Computed values

compound	case	method	remark	result
non-crystalline SiO₂ with 4.1 surface OH groups per square nanometer	reaction O-H* + Ru(EtCp)(dmpd) → O-Ru(EtCp)* + Hdmpd (Ru(EtCp)(dmpd) = (2,4-dimethylpentadienyl)(ethylcyclopentadienyl)ruthenium) at a full inhibitor layer of trimethoxy(propyl)silane (bound by Si(nPr)(OMe)3 + H* → SiC5H13O2* + CH4O; 2.8 per nm²), less one molecule per cell,, 1.45 nm² periodic slab, gas held at 10 Pa	transition-state theory on HSE06-D3(BJ)//r2SCAN+rVV10	not checked against measurements; one patch of a glass that a learned potential made; the slab has a lower form; with estimated vibrations	activation energy of the reaction from the adsorbed state, from the local Arrhenius slope at 250 °C 1.13 eV; base-10 logarithm of the unimolecular rate constant from the adsorbed state in s⁻¹ at 250 °C 1.7; base-10 logarithm of the reverse rate coefficient in s⁻¹ at 250 °C 12.8; Arrhenius activation energy for desorption of the gaseous product at 250 °C 1.02 eV; lg(k_des/s⁻¹) for gaseous product desorption, T = 250 °C 9.8; log10 γ (γ = reaction probability per collision) at 250 °C -12.3
amorphous Si₃N₄ with 4.3 NH₂ and 4.3 NH per 100 Å² of surface	reaction Mo(MeCp)(CO)2(NO) → Mo(MeCp)(CO)(NO)* + CO (Mo(MeCp)(CO)2(NO) = dicarbonyl(methylcyclopentadienyl)(nitrosyl)molybdenum), 1.16 nm² periodic slab, gas held at 10 Pa	transition-state theory on ωB97M-V//r2SCAN+rVV10	r2SCAN+rVV10 missed its lab check on sticking probabilities; its edge-sharing tetrahedra may be unusually reactive; one patch of a glass that a learned potential made; the slab has a lower form	activation energy of the reaction from the adsorbed state, from the local Arrhenius slope at 250 °C 1.15 eV; base-10 logarithm of the unimolecular rate constant from the adsorbed state in s⁻¹ at 250 °C 1.5; base-10 logarithm of the reverse rate coefficient in s⁻¹ at 250 °C 4.8; log10 γ (γ = reaction probability per collision) at 250 °C -8.3
Ru(0001) (clean surface)	reaction HfCp(OMe)3 → C8H13HfO3* + H* (by C-H scission; HfCp(OMe)3 = (cyclopentadienyl)trimethoxohafnium) at a full inhibitor layer of acetic acid (bound by AcOH → C2H3O2* + ½ H2; 7.6 per nm²), less one molecule per cell,, 1.57 nm² periodic slab, gas held at 10 Pa	transition-state theory on rev-vdW-DF2//r2SCAN+rVV10	not checked against measurements; with estimated vibrations	activation energy of the reaction from the adsorbed state, from the local Arrhenius slope at 250 °C 1.48 eV; base-10 logarithm of the unimolecular rate constant from the adsorbed state in s⁻¹ at 250 °C -5.9; base-10 logarithm of the reverse rate coefficient in s⁻¹ at 250 °C 10.5; log10 γ (γ = reaction probability per collision) at 250 °C -19.1
amorphous Al2O3 with 7.2 OH per nm²	reaction [C2H3O2]* + HfCl4 → Cl* + [C2H3O2]HfCl3* at a full inhibitor layer of acetic acid (bound by AcOH + OH* → C2H3O2* + H2O; 5.4 per nm²), 1.11 nm² cell, gas at 10 Pa	transition-state theory on rev-vdW-DF2//r2SCAN+rVV10	not checked against measurements; one patch of a glass that a learned potential made; the reference layer relaxed to a lower form; the slab has a lower form; with estimated vibrations	activation energy of the reaction from the adsorbed state, from the local Arrhenius slope at 250 °C 2.10 eV; base-10 logarithm of the unimolecular rate constant from the adsorbed state in s⁻¹ at 250 °C -7.2; base-10 logarithm of the reverse rate coefficient in s⁻¹ at 250 °C 12.6; log10 of the gross forward rate per site in s⁻¹ at 250 °C, not corrected for the reverse reaction -8.2
pristine TiN(100)	reaction [C2H5O]* + Hf(NMe2)4 → NMe2* + [C2H5O]Hf(NMe2)3 (Hf(NMe2)4 = tetrakis(dimethylamido)hafnium) at a full inhibitor layer of ethanol (bound by EtOH → C2H5O* + ½ H2; 6.7 per nm²), 1.78 nm² periodic slab, gas held at 10 Pa	transition-state theory on optB88-vdW//r2SCAN+rVV10	not checked against measurements; from a constrained structure, not a true saddle; with estimated vibrations	activation energy of the reaction from the adsorbed state, from the local Arrhenius slope at 250 °C 4.31 eV; base-10 logarithm of the unimolecular rate constant from the adsorbed state in s⁻¹ at 250 °C -33.8; log10 γ (γ = reaction probability per collision) at 250 °C -46.7
W(110) (clean surface)	reaction [C7H7N]H* + Hf(NMe2)4 → [C7H7N]Hf(NMe2)3* + HNMe2 (Hf(NMe2)4 = tetrakis(dimethylamido)hafnium) at a full inhibitor layer of p-toluidine (bound by toluidine → C7H8N* + ½ H2; 2.0 per nm²), 1.48 nm² periodic slab, gas held at 10 Pa	transition-state theory on rev-vdW-DF2//r2SCAN+rVV10	not checked against measurements; with estimated vibrations	activation energy of the reaction from the adsorbed state, from the local Arrhenius slope at 250 °C 0.48 eV; base-10 logarithm of the unimolecular rate constant from the adsorbed state in s⁻¹ at 250 °C 3.8; base-10 logarithm of the reverse rate coefficient in s⁻¹ at 250 °C 8.7; log10 γ (γ = reaction probability per collision) at 250 °C -8.4
non-crystalline HfO₂ with 6.7 surface OH groups per square nanometer	reaction O-H* + Ru(tmm)(CO)3 → O-Ru(CO)3(tmm·H)* (Ru(tmm)(CO)3 = tricarbonyl(trimethylenemethane)ruthenium) at a full inhibitor layer of (dimethylamino)trimethylsilane (bound by SiMe3(NMe2) + H* → SiC3H9* + C2H7N; 2.5 per nm²), 1.19 nm² periodic slab, gas held at 10 Pa	transition-state theory on rev-vdW-DF2//r2SCAN+rVV10	not checked against measurements; from a constrained structure, not a true saddle; one patch of a glass that a learned potential made; with estimated vibrations	activation energy of the reaction from the adsorbed state, from the local Arrhenius slope at 250 °C 2.26 eV; base-10 logarithm of the unimolecular rate constant from the adsorbed state in s⁻¹ at 250 °C -9.9; base-10 logarithm of the reverse rate coefficient in s⁻¹ at 250 °C 4.2; log10 of the gross forward rate per site in s⁻¹ at 250 °C, not corrected for the reverse reaction -19.0